Formula & Symmetry & Method & Result \\
\hline
BeZnIBr$_{3}$ & P1, no. 1 & r2SCAN+D3(BJ) & computed bandgap energy 4.34 eV \\
PtHgS2 & P3m1 & SCAN+rVV10 & V/N 23.0 Å³ per atom \\